Computed values

[DFT (r2SCAN)] diffusion of the Si self-interstitial along the coincidence interface of B20 CoSi(001) with Ti(0001), matched at 6:15 surface cells, rotated by 0°, Ti strained by 3.4% and -0.5% (remark: this method missed its lab check; an idealized interface; metastable, as the host can rebuild around the defect; the host has moments that may be an artifact; not relaxed in its magnetic state; may depend on the cell's width; r2SCAN probably overstates its magnetism; the interface was relaxed in a higher electronic state): energy barrier to migration along [100] = 2.69 eV
[r2SCAN+rVV10] rutile TiO2 supercell (16 formula units) with 1 Zn and 1 W substituting for Ti atoms, lowest-total-energy arrangement found, relaxed lattice and positions, Fmm2 (remark: not checked against measurements): calculated band gap = 2.28 eV
[ωB97X-D3(BJ)] precursor complex for gas-phase oxidative addition, Ir(Me-amd)(CO) + CH3OH → IrH(Me-amd)(CH3O)(CO), singlet; Me-amd: N,N'-dimethylacetamidinate: entropy change from the isolated reactants at 298 K and 1 bar = -168.5 J/(mol K), Hirshfeld charge of the first reactant fragment = -0.24 e
[r2SCAN+rVV10] a shorted capacitor of polar (Pca21) Hf0.5Zr0.5O2 (111) between Ru(0001) electrodes, 6 cation planes thick, ordered alloy, hcp Ru strained to fit the film, abrupt single-domain model, polarization counted from cubic fluorite, with V in place of all the outermost cations and 1/2 O added for each outermost cation at its top interface, polarized toward the top interface, planes counted from the interface that the polarization points away from (remark: not checked against measurements; the film became distorted at an interface): mean net Bader charge on the cations of cation layer 1 = 2.58 e, mean net Bader charge on the cations of cation layer 2 = 2.67 e, mean net Bader charge on the cations of cation layer 3 = 2.67 e, mean net Bader charge on the cations of cation layer 4 = 2.67 e, mean net Bader charge on the cations of cation layer 5 = 2.67 e, mean net Bader charge on the cations of cation layer 6 = 2.10 e
[HISS] sapphire (aluminum(III) oxide), W interstitial, net spin moment: 1 μB for charge +1, 0 μB for charge 0 (remark: such values missed their lab check): vertical emission energy for recombination of a conduction band electron with the defect in charge state +1 = 1.25 eV, vertical excitation energy from the defect level to the CBM, initial charge state 0 = 3.53 eV, vertical luminescence energy for valence-band hole capture, initial defect charge 0 = 5.92 eV, vertical photoionization energy for hole emission from charge state +1 = 8.19 eV
[RPBE//rev-vdW-DF2] the reaction TaCp2* → Ta(cyclo[CCHCHCHCH])(Cp)* + H* on N-terminated ε-TaN(10-11) (remark: the barrier may be too low, as DFT didn't follow the whole path; the barrier may be far too high, as the path may not begin at the reactant's lowest pose): activation barrier relative to the adsorbed reactant = 0.65 eV
[DFT (r2SCAN)] Ir in bcc Mo at the Σ = 3 symmetric tilt boundary, GB plane (112), rotation axis [1-10], one solute per 0.73 nm² of boundary area (remark: this method missed its lab check): E_seg,min (from a bulk Mo substitutional site, negative if bound) = -0.57 eV
[DFT (r2SCAN)] amorphous In-Zn oxide (In:Zn = 2:1), In atom (bonded to 5 O and 1 H; to 5 O without the defect; 1.98 Å from the defect) at two interstitial H from a split H2 (charge 0; as one H on metal and a hydroxyl; the metals nearest to either H are Zn at 1.8 Å, In at 2.0 Å, Zn at 2.5 Å, In at 2.6 Å and In at 2.6 Å) (remark: not checked against measurements; a learned potential made the glass; with the core hole its sign may differ): initial-state In 1s binding energy relative to the average for indium in the defect-free film = 0.15 eV, initial-state ΔBE(In 1s) vs. the same atom without the defect = -0.15 eV
[ωB97X-D3(BJ)] the reactant complex of the gas-phase ligand exchange TaH(CH3O)4 + BH3 → TaH2(CH3O)3 + BH2OCH3, singlet: r(B–O) for the bond made in the reaction = 2.92 angstrom, B-O MBO (bond formed on reaction) = 0.00
[r2SCAN+rVV10] layered hexagonal (held flat) AlN with Zn on 8.33% of the cation sites and Hf on 8.33% of the cation sites, clamped to the wurtzite phase's (0001) plane at 0% biaxial strain, one quasi-random Al40Zn4Hf4N48 cell: mean qB(Al) = 2.52 e, mean qB(Zn) = 1.12 e, mean qB(Hf) = 2.33 e, mean qB(N) = -2.39 e
[r2SCAN+rVV10] antipolar Pbca phase of Hf0.5Zr0.5O2 with La substituted on 12.5% of the cation sites and 3.12% of the O sites vacant for charge compensation, Hf14Zr14La4O62 SQS supercell, one configuration, matched to the polar phase's (111) plane at +2% biaxial strain, own lowest-energy orientation: mean qB(La) = 2.16 e, mean qB(Hf) = 2.72 e, mean qB(Zr) = 2.67 e, mean qB(O) = -1.36 e
[r2SCAN ΔSCF] 4H-carborundum (P63mc), C monovacancy paired with Mg at the Si position, 4H polytype, charge -2, on the C site with 4 Si at 1.88 to 1.90 Å and the Si site with 4 C at 1.88 to 1.89 Å, atom: Si with 3 C at 1.90 to 1.93 Å, 1.9 Å from the defect (remark: such values missed their lab check; the frozen core may make Si's shifts 10 to 20% too large): Si 2p core-level shift relative to the same site in the perfect crystal = -2.05 eV, Si 2p core-level binding energy shift relative to the average over Si sites in the perfect crystal = -2.03 eV, initial-state Si 2p binding-energy shift with respect to the corresponding site in the pristine crystal = -1.58 eV, final-state relaxation contribution to the Si 2p BE shift from the perfect-lattice value at the same site = -0.47 eV
[r2SCAN+rVV10] clean Ta(110) surface, O atom (in ORu; bonded to Ru, and to 2 Ta of the surface) of reacted RuO4 (split into ORu (on Ta) and 3 × O (on Ta)), adsorbed at an areal density of 0.81/nm² (remark: other products may be lower): O–Ru bond length = 1.97 angstrom, minimum O–Ta bond distance to the substrate = 2.02 angstrom, max. O-Ta bond length (adsorbate-substrate) = 2.05 angstrom, vertical distance above the highest heavy atom of the adsorbate-free surface = 1.6 angstrom
[hybrid DFT (HSE06)] interstitial O atom in the vicinity of the a-Hf0.5Zr0.5O2/a-SiO2 interface, 4.0 Å into the amorphous Hf0.5Zr0.5O2 from interface 1, bonded to 3 Hf + 1 O at charge +2, bonded to 1 Hf + 1 Si at charge -2, Fermi level at the VBM of amorphous Hf0.5Zr0.5O2, against O2 molecules (remark: one site in one model; includes a wider rearrangement of the stack; the defect moves or rebonds away from this site; not converged with the cell's size; not checked against measurements): defect formation energy in charge state +2 = 0.29 eV, defect formation energy in charge state +1 = 1.05 eV
[HSE06 (relaxed in HSE06) + transition-state theory with r2SCAN prefactors] interstitial H in amorphous In2O3 (in cells of 150 atoms), N = 150 atoms, sample 3 (remark: a learned potential made the glass; the activation energy is too high, to judge by measurements on In-Ga-Zn oxides): activation energy Ea for diffusion of the defect with charge +1 between 100 and 400 °C = 1.12 eV, log10 of the diffusion pre-exponential factor D0 in cm²/s, charge state +1, 100 to 400 °C = -2.3
[RPBE//rev-vdW-DF2] reaction Ru(chd)(CO)3* → Ru(chd)(CO)2* + CO* on Ru/Si-terminated CsCl-type RuSi(110), chd: 1,3-cyclohexadiene (remark: this method puts whole depositions too far uphill): reaction energy relative to isolated adsorbed species, without coadsorbate interactions = -1.08 eV